## C2HfNTi2 (space group I4mm, No. 107)
r2SCAN meta-GGA results
average DOS within approximately ±0.4 eV of the Fermi level: 0.246 states/eV per atom

## AlNOZn (100) (space group Pca2_1, No. 29), 13.7 Å thick film
HSE06 hybrid DFT results
calculated VBM–CBM gap: 3.01 eV

## PtSe8Sn2Ta (space group Pm, No. 6), two-dimensional crystal, N = 2 layers
r2SCAN+D3(BJ) results
average DOS within approximately ±0.2 eV of the Fermi level: 0.230 states/eV per atom

## Cl6InTiTl2 (space group R-3, No. 148), manganese-on-titanium substitution (Mn_Ti), 1/4 substitution
r2SCAN+rVV10 results
remark: doubtful: the reference from which the result counts may be unsound
ΔE_sub: 0.81 eV

## Fe2MnNi (space group P4mm, No. 99)
HSE06 hybrid DFT results
average DOS within approximately ±0.2 eV of the Fermi level: 0.304 states/eV per atom
spin polarization around the Fermi energy: -35.80 %
max. atomic spin moment ms: 3.540 μ_B

## HfInPtRh (100) (space group I-4m2, No. 119), 8.4 Å thick film
MACE-MPA-0 (machine-learned potential) results
surface energy: 1.36 J/m2

## Hf3Te2 (space group I4/mmm, No. 139), iridium-on-hafnium substitution (Ir_Hf) (10-fold site), 1/15 substitution
MACE-MPA-0 (machine-learned potential) results
remark: doubtful: it includes the strain energy of another functional's geometry
ΔE_sub: -0.06 eV

## InTi2 (space group P6_3/mmc, No. 194)
HSE06 hybrid DFT results
remark: doubtful: it includes the strain energy of another functional's geometry
formation energy from the elements: -0.15 eV atom⁻¹